Calculated properties

MACE-MPA-0 (machine-learned potential) predicts that a neutral vacant silver site (site 1 of 4) in silver bismuth oxide (Ag2BiO3) in No. 7 (24-atom simulation cell, with respect to the elemental phases) (remark: doubtful) has an E_form of 0.6 eV.

revTPSS predicts that a neutral zirconium-on-germanium antisite defect (site 2 of 2) in ordered Hf0.5Zr0.5GeO4 in No. 82 (24-atom simulation cell, with respect to the elemental phases) (remark: doubtful: it includes the strain energy of another functional's geometry) has an E_form of -4.9 eV.

PBEsol predicts that a neutral vacant nickel site (site 2 of 2) in sodium lanthanum nickel silicide (NaLaNi4Si2) in No. 187 (32-atom simulation cell, with respect to the elemental phases) has an E_form of 0.7 eV.

PET-MAD-S 1.6 (machine-learned potential) predicts that a neutral vacant calcium site (next to 1 Ba, 9 Ca and 2 Sr) in ordered Ba0.1Sr0.1Ca0.8 in No. 83 (30-atom simulation cell, with respect to the elemental phases) has an E_form of 1.0 eV.

r²SCAN predicts that a neutral selenium-on-sulfur antisite defect (site 2 of 3) in Pb6S5Se in No. 164 (36-atom simulation cell, with respect to the elemental phases) (remark: doubtful: it includes the strain energy of another functional's geometry) has an E_form of 0.1 eV.

r²SCAN+rVV10 gives a neutral Ta vacancy in HfTaSe4 in P-3m1 (24-atom cell, from the pure elements) (remark: doubtful: it includes the strain energy of another functional's geometry) an E_form of 3.2 eV.

LAK gives a neutral nitrogen self-interstitial in tantalum niobium nitride (TaNb2N3) in No. 187 (24-atom simulation cell, with respect to the elemental phases) (remark: doubtful: it includes the strain energy of another functional's geometry) an E_form of 6.1 eV.

PBEsol predicts that a neutral silver-on-indium antisite defect in silver indium telluride in No. 160 (28-atom simulation cell, with respect to the elemental phases) (remark: doubtful: it includes the strain energy of another functional's geometry) has an E_form of 0.9 eV.

PBE predicts that a neutral vacant aluminum site in ordered Ga0.75Al0.25Sb in No. 25 (32-atom simulation cell, with respect to the elemental phases) (remark: doubtful: it includes the strain energy of another functional's geometry) has an E_form of 1.6 eV.

PBEsol gives a neutral vacant selenium site in Cd3SSeTe in No. 156 (24-atom simulation cell, with respect to the elemental phases) an E_form of 2.8 eV.

SevenNet-0 (machine-learned potential) predicts that a neutral vacant sulfur site (next to 3 W) in WNbS2Se2 in No. 156 (24-atom simulation cell, with respect to the elemental phases) (remark: doubtful: it includes the strain energy of another functional's geometry) has an E_form of 2.9 eV.

PBE gives a neutral interstitial lithium atom in Cu2MgGeTe4 in No. 82 (32-atom simulation cell, with respect to the elemental phases) (remark: doubtful: it includes the strain energy of another functional's geometry) an E_form of -0.7 eV.

r²SCAN gives a neutral iron-on-cobalt antisite defect in Co3NiFe8 intermetallic in No. 221 (24-atom simulation cell, with respect to the elemental phases) (remark: doubtful: it includes the strain energy of another functional's geometry) an E_form of 0.9 eV.

PBEsol gives a neutral Ta-on-Si antisite in TaSiC2 in P63mc (32-atom cell, from the pure elements) an E_form of 0.4 eV.

PBEsol gives a neutral vacant tungsten site in C15 W2Hf (supercell size: 24 atoms, chemical potential limit: Hf-rich) an E_form of 3.9 eV.

r²SCAN gives a neutral palladium self-interstitial in Y2Pd2Pb intermetallic in No. 127 (30-atom simulation cell, with respect to the elemental phases) an E_form of 0.6 eV.